First-principles data

Within LC-ωPBE-D3(BJ)/SMD//B3LYP-D4, the aqueous cleavage of the Si-C bond of SiF3-CH2NH2 (a cluster model of a low-k film, as made or after a plasma) by acid hydrolysis with H3O⁺ (3 further explicit waters, etchant at 1 mol/L, associative path) (remark: this method missed its lab check; the change with temperature is unreliable) is found to have a log10 of the Eyring rate constant per bond (s⁻¹) at 80 °C and 1 M etchant of -6.1 and a log10 of the Eyring rate constant per bond (s⁻¹) at 160 °C and 1 M etchant of -2.7. Within LC-ωPBE-D3(BJ)/SMD//B3LYP-D4, hydrolytic cleavage of the germanium–silicon bond of the SiGe model compound GeH(SiH3)(OH)-SiH3 by H3O⁺ in aqueous acid (3 further explicit waters, etchant at 1 mol/L, direct path with no adduct) (remark: this method missed its lab check; the change with temperature is unreliable; a structure keeps a stray imaginary mode; probably too high, as the hydronium must stay beside the bond; ωB97M-V's barriers for Ge and SiGe are far above those from measured etch rates) is found to have a log10 of the Eyring rate constant per bond (s⁻¹) at 80 °C and 1 M etchant of -17.4 and a log10 of the Eyring rate constant per bond (s⁻¹) at 160 °C and 1 M etchant of -13.5. the aqueous Ga–P oxidation reaction between H2O2 and the GaCl2(H2O)–PH2 molecular cluster model of GaP (3 further explicit waters, etchant at 1 mol/L, multistep oxidation) was studied in PBE0-D3(BJ)/SMD//B3LYP-D4 (remark: this method missed its lab check; B3LYP-D4 and ωB97M-V disagree, so the saddle may be misplaced; the metal has fewer neighbors than in many solids, so may react far more easily than its film; the metal may hold too few waters; ωB97M-V's barriers on metals are below measured ones), where its log10 of the Eyring rate constant per bond (s⁻¹) at 25 °C and 1 M etchant equals -1.5. the attack of H3PO4 in water that splits the Ga–N bond of [Ga(OH)3–NH2]⁻ (an anionic cluster modeling GaN in an alkaline environment) (3 further explicit waters, etchant at 1 mol/L, a path on which the metal first binds the new group) was studied in LC-ωPBE-D3(BJ)/SMD//B3LYP-D4 (remark: this method missed its lab check; the change with temperature is unreliable; the metal has fewer neighbors than in many solids, so may react far more easily than its film; the metal may hold too few waters; ωB97M-V's barriers on metals are below measured ones), where its log10 of the Eyring rate constant per bond (s⁻¹) at 80 °C and 1 M etchant equals 7.8 and its log10 of the Eyring rate constant per bond (s⁻¹) at 160 °C and 1 M etchant equals 8.9. the reaction of HF with SiF3–OSi(OH)3 (model compound for SiO2) that cleaves the Si–O linkage in aqueous solution (2 further explicit waters, etchant at 1 mol/L, associative path) was studied in LC-ωPBE-D3(BJ)/SMD//B3LYP-D4 (remark: this method missed its lab check; the change with temperature is unreliable), where its log10 of the Eyring rate constant per bond (s⁻¹) at 80 °C and 1 M etchant equals 4.8. the reaction of H3PO4 with Hf(OH)3–OHf(OH)3 (model compound for HfO2) that cleaves the Hf–O linkage in aqueous solution (no further explicit waters, etchant at 1 mol/L, a path on which the metal first binds the new group) was studied in LC-ωPBE-D3(BJ)/SMD//B3LYP-D4 (remark: this method missed its lab check; the change with temperature is unreliable; the metal has fewer neighbors than in many solids, so may react far more easily than its film; the metal may hold too few waters; ωB97M-V's barriers on metals are below measured ones; forms with a further bridge, which can be much lower, were left out), where its log10 of the Eyring rate constant per bond (s⁻¹) at 80 °C and 1 M etchant equals 3.4 and its log10 of the Eyring rate constant per bond (s⁻¹) at 160 °C and 1 M etchant equals 5.0. the aqueous oxidation of the Si-Sb bond of SiH2(OH)-SbH2 (a cluster model of antimony-doped silicon) by HO2⁻ (3 further explicit waters, etchant at 1 mol/L, multistep oxidation) was studied in ωB97M-V/C-PCM//B3LYP-D4 (remark: this method missed its lab check; the change with temperature is unreliable), where its log10 of the Eyring rate constant per bond (s⁻¹) at 80 °C and 1 M etchant equals 4.5. the reaction of HF with WO2(OH)–OWO2OH (model compound for WO3) that cleaves the W–O linkage in aqueous solution (no further explicit waters, etchant at 1 mol/L, a path on which the metal first binds the new group) was studied in LC-ωPBE-D3(BJ)/SMD//B3LYP-D4 (remark: this method missed its lab check; the change with temperature is unreliable; the metal has fewer neighbors than in many solids, so may react far more easily than its film; the metal may hold too few waters; ωB97M-V's barriers on metals are below measured ones; forms with a further bridge, which can be much lower, were left out), where its log10 of the Eyring rate constant per bond (s⁻¹) at 80 °C and 1 M etchant equals 5.9. Within PBE0-D3(BJ)/SMD//B3LYP-D4, aqueous OH⁻ attack breaking the Ge-O bond of Ge(SiH3)3-OH (SiGe cluster model) (3 further explicit waters, etchant at 1 mol/L, associative path) (remark: this method missed its lab check; the change with temperature is unreliable) is found to have a log10 of the Eyring rate constant per bond (s⁻¹) at 80 °C and 1 M etchant of 6.4. Within LC-ωPBE-D3(BJ)/SMD//B3LYP-D4, the aqueous cleavage of the Si-N bond of Si(NHSiH3)2(NH2)-NH2 (a cluster model of silicon nitride) by water (helped by H3PO4) (3 further explicit waters, etchant at 1 mol/L, associative path) (remark: this method missed its lab check; the change with temperature is unreliable; another of the molecules may react from a side branch more easily; ωB97M-V's Si-N barriers are far below those from measured etch rates) is found to have a log10 of the Eyring rate constant per bond (s⁻¹) at 80 °C and 1 M etchant of 5.3 and a log10 of the Eyring rate constant per bond (s⁻¹) at 160 °C and 1 M etchant of 6.6. the aqueous-phase reaction Al(OH)2(H2O)-NHAl(OH)2(H2O) + H2O2 breaking the Al-N bond but not the O-O bond of H2O2 (cluster model of AlN) (3 further explicit waters, etchant at 1 mol/L, a path on which the metal first binds the new group) was studied in ωB97M-V/C-PCM//B3LYP-D4 (remark: this method missed its lab check; the change with temperature is unreliable; the metal has fewer neighbors than in many solids, so may react far more easily than its film; the metal may hold too few waters; ωB97M-V's barriers on metals are below measured ones; forms with a further bridge, which can be much lower, were left out), where its log10 of the Eyring rate constant per bond (s⁻¹) at 80 °C and 1 M etchant equals 3.6. Within LC-ωPBE-D3(BJ)/SMD//B3LYP-D4, aqueous-phase Si–N bond cleavage by H2O in the silicon nitride model cluster Si(NH2)2(OH)-NHSiH3 (4 further explicit waters, in pure water, associative path) (remark: this method missed its lab check; the change with temperature is unreliable; ωB97M-V's Si-N barriers are far below those from measured etch rates) is found to have a common logarithm of the transition-state theory (TST) rate per bond per second in pure water at 80 °C of 3.1 and a common logarithm of the transition-state theory (TST) rate per bond per second in pure water at 160 °C of 3.1. HF2⁻ + NH4⁺ cleavage of the B-O bond, borosilicate glass cluster model B(OH)F-OSi(OH)3, in water (3 further explicit waters, etchant at 1 mol/L, its parts already together, associative path) was studied in ωB97M-V/C-PCM//B3LYP-D4 (remark: this method missed its lab check; the change with temperature is unreliable; rough, as its top isn't a saddle), where its log10 of the pseudo-first-order Eyring rate constant per bond in s⁻¹ at 80 °C and 1 mol/L preassociated etchant equals 5.4. Within LC-ωPBE-D3(BJ)/SMD//B3LYP-D4, the Si-Si cleavage reaction between F⁻(aq) and the Si(OH)3-SiF3 cluster model of silicon (3 further explicit waters, etchant at 1 mol/L, associative path) (remark: this method missed its lab check; the change with temperature is unreliable) is found to have a log10 of the Eyring rate constant per bond (s⁻¹) at 80 °C and 1 M etchant of 6.2. the Si-Si bond-breaking attack of HF2⁻(aq) on the SiF3-SiH2SiH3 cluster model of silicon (3 further explicit waters, etchant at 1 mol/L, associative path) was studied in DLPNO-CCSD(T)/CBS//B3LYP-D4 plus ωB97M-V/SMD solvation (remark: this method missed its lab check; the change with temperature is unreliable), where its log10 of the Eyring rate constant per bond (s⁻¹) at 80 °C and 1 M etchant equals 3.9. Within ωB97M-V/C-PCM//B3LYP-D4, the Si(OH)3-NH2 + HF reaction in water (Si–N bond breaking, silicon nitride cluster model) (no further explicit waters, etchant at 1 mol/L, associative path) (remark: this method missed its lab check; the change with temperature is unreliable; ωB97M-V's Si-N barriers are far below those from measured etch rates) is found to have a log10 of the Eyring rate constant per bond (s⁻¹) at 80 °C and 1 M etchant of 8.9. H3O⁺-promoted acid hydrolysis of the Si-Br bond of the halogen-etched Si model cluster Si(SiH3)3-Br in water (no further explicit waters, etchant at 1 mol/L, direct path with no adduct) was studied in r2SCAN-D4/SMD//B3LYP-D4 (remark: this method missed its lab check; the change with temperature is unreliable; with so few waters the barrier may be far off), where its log10 of the Eyring rate constant per bond (s⁻¹) at 80 °C and 1 M etchant equals -17.1 and its log10 of the Eyring rate constant per bond (s⁻¹) at 160 °C and 1 M etchant equals -12.8. the Si-Si bond-breaking attack of OH⁻(aq) on the SiF3-SiH(SiH3)2 cluster model of silicon (3 further explicit waters, etchant at 1 mol/L, associative path) was studied in LC-ωPBE-D3(BJ)/SMD//B3LYP-D4 (remark: this method missed its lab check; the change with temperature is unreliable), where its log10 of the Eyring rate constant per bond (s⁻¹) at 80 °C and 1 M etchant equals 2.2. aqueous-phase Si–H bond scission by H2O with NH3 assistance in the Si model cluster Si(SiH3)2(OH)-H (3 further explicit waters, etchant at 1 mol/L, associative path) was studied in ωB97M-V/C-PCM//B3LYP-D4 (remark: this method missed its lab check; the change with temperature is unreliable; rough, as its top isn't a saddle), where its log10 of the Eyring rate constant per bond (s⁻¹) at 80 °C and 1 M etchant equals -0.5. Within PBE0-D3(BJ)/SMD//B3LYP-D4, Si–O bond rupture on acid hydrolysis of Si(OH)3-OH with H3O⁺ in aqueous medium (4 further explicit waters, etchant at 1 mol/L, associative path) (remark: this method missed its lab check; the change with temperature is unreliable; probably too high, as the hydronium must stay beside the bond) is found to have a log10 of the Eyring rate constant per bond (s⁻¹) at 80 °C and 1 M etchant of 1.2 and a log10 of the Eyring rate constant per bond (s⁻¹) at 160 °C and 1 M etchant of 1.4. F⁻-induced Si-O bond rupture with NH4⁺ present in the Si(OH)F2-OSi(OH)3 cluster model of SiO2 in aqueous media (3 further explicit waters, etchant at 1 mol/L, its parts already together, associative path) was studied in ωB97M-V/C-PCM//B3LYP-D4 (remark: this method missed its lab check; the change with temperature is unreliable), where its log10 of the pseudo-first-order Eyring rate constant per bond in s⁻¹ at 80 °C and 1 mol/L preassociated etchant equals 1.4. Within ωB97M-V/C-PCM//B3LYP-D4, the aqueous cleavage of the Si-B bond of SiH2(OH)-BH3⁻ (a cluster model of boron-doped silicon) by water (helped by NH3) (3 further explicit waters, etchant at 1 mol/L, direct path with no adduct) (remark: this method missed its lab check; the change with temperature is unreliable) is found to have a log10 of the Eyring rate constant per bond (s⁻¹) at 80 °C and 1 M etchant of -10.4. Within ωB97M-V/C-PCM//B3LYP-D4, hydrolytic cleavage of the aluminum–nitrogen bond of the AlN model compound AlF2(H2O)-NHAl(OH)2(H2O) by H3O⁺ in aqueous acid (3 further explicit waters, etchant at 1 mol/L, hydrolysis) (remark: this method missed its lab check; the change with temperature is unreliable; the metal has fewer neighbors than in many solids, so may react far more easily than its film; the metal may hold too few waters; ωB97M-V's barriers on metals are below measured ones; forms with a further bridge, which can be much lower, were left out) is found to have a log10 of the Eyring rate constant per bond (s⁻¹) at 80 °C and 1 M etchant of 5.2 and a log10 of the Eyring rate constant per bond (s⁻¹) at 160 °C and 1 M etchant of 6.8. Within PBE0-D3(BJ)/SMD//B3LYP-D4, hydrolysis of the B-O bond in B(OH)2-OSi(OH)3 (a borosilicate glass cluster model) by water in aqueous solution (no further explicit waters, etchant at 1 mol/L, direct path with no adduct) (remark: this method missed its lab check; the change with temperature is unreliable) is found to have a common logarithm of the transition-state theory (TST) rate per bond per second in pure water at 80 °C of -8.7 and a common logarithm of the transition-state theory (TST) rate per bond per second in pure water at 160 °C of -5.7. Within ωB97M-V/C-PCM//B3LYP-D4, the attack of OH⁻(aq) that breaks the Y–O bond of Y(OH)2(H2O)-OSi(OH)3 (a cluster representing yttrium silicate) (3 further explicit waters, etchant at 1 mol/L, hydrolysis) (remark: this method missed its lab check; the change with temperature is unreliable; the metal has fewer neighbors than in many solids, so may react far more easily than its film; the metal may hold too few waters; ωB97M-V's barriers on metals are below measured ones; forms with a further bridge, which can be much lower, were left out) is found to have a log10 of the Eyring rate constant per bond (s⁻¹) at 80 °C and 1 M etchant of 6.2. the splitting of the silicon–hydrogen bond of SiH(GeH3)(OH)–H (a cluster mimicking SiGe) by the HF2⁻ anion in water (3 further explicit waters, etchant at 1 mol/L, associative path) was studied in r2SCAN-D4/SMD//B3LYP-D4 (remark: this method missed its lab check; the change with temperature is unreliable), where its log10 of the Eyring rate constant per bond (s⁻¹) at 80 °C and 1 M etchant equals 3.4. the aqueous cleavage of the Si-O bond of SiF3-OSi(OH)3 (a cluster model of SiO2) by F⁻ (1 further explicit water, etchant at 1 mol/L, associative path) was studied in DLPNO-CCSD(T)/CBS//B3LYP-D4 plus ωB97M-V/SMD solvation (remark: this method missed its lab check; the change with temperature is unreliable; with so few waters the barrier may be far off), where its log10 of the Eyring rate constant per bond (s⁻¹) at 80 °C and 1 M etchant equals 0.6. Within DLPNO-CCSD(T)/CBS//B3LYP-D4 plus ωB97M-V/SMD solvation, the aqueous cleavage of the Si-H bond of SiH(OH)2-H by water (3 further explicit waters, in pure water, associative path) (remark: this method missed its lab check; the change with temperature is unreliable) is found to have a common logarithm of the transition-state theory (TST) rate per bond per second in pure water at 80 °C of -5.0 and a common logarithm of the transition-state theory (TST) rate per bond per second in pure water at 160 °C of -3.3. the aqueous Y(OH)F(H2O)-OY(OH)2(H2O) + F⁻ reaction (Y–O cleavage, Y2O3 cluster model) (3 further explicit waters, etchant at 1 mol/L, a path on which the metal first binds the new group) was studied in LC-ωPBE-D3(BJ)/SMD//B3LYP-D4 (remark: this method missed its lab check; the change with temperature is unreliable; rough, as its top isn't a saddle; the metal has fewer neighbors than in many solids, so may react far more easily than its film; the metal may hold too few waters; ωB97M-V's barriers on metals are below measured ones; forms with a further bridge, which can be much lower, were left out), where its log10 of the Eyring rate constant per bond (s⁻¹) at 80 °C and 1 M etchant equals 8.3. the HfF3-NHHf(OH)3 + H3O⁺ acid hydrolysis reaction (aq, Hf–N cleavage, cluster model of oxidized Hf nitride surface) (3 further explicit waters, etchant at 1 mol/L, hydrolysis) was studied in r2SCAN-D4/SMD//B3LYP-D4 (remark: this method missed its lab check; the change with temperature is unreliable; the metal has fewer neighbors than in many solids, so may react far more easily than its film; the metal may hold too few waters; ωB97M-V's barriers on metals are below measured ones; forms with a further bridge, which can be much lower, were left out), where its log10 of the Eyring rate constant per bond (s⁻¹) at 80 °C and 1 M etchant equals 2.5 and its log10 of the Eyring rate constant per bond (s⁻¹) at 160 °C and 1 M etchant equals 4.5.